First-principles data

compound	system	method	remark	log10 θ$_{eq}$ of the intact molecule at 250 °C, neglecting reactions
amorphous SiO2 with 4.1 OH per nm²	bis(cyclopentadienyl)dimethylhafnium adsorbed on a full inhibitor layer of bis(dimethylamino)dimethylsilane (bound by SiMe2(NMe2)2 + H* → SiC4H12N* + C2H7N; 2.1 per nm²), 1.45 nm² cell, gas at 10 Pa	transition-state theory on ωB97M-V//r²SCAN+rVV10	not checked against measurements; one patch of a glass that a learned potential made; the slab has a lower form; with estimated vibrations	-5.5
amorphous HfO$_2$ with 6.7 OH per 100 Å² of surface	H2O adsorbed on a full inhibitor layer of butanethiol (bound by BuSH + OH* → C4H9S* + H2O; 3.3 per nm²), 1.19 nm² cell, gas at 10 Pa	transition-state theory on HSE06-D3(BJ)//r²SCAN+rVV10	r2SCAN+rVV10 missed its lab check on layers' densities and losses; one patch of a glass that a learned potential made	-7.2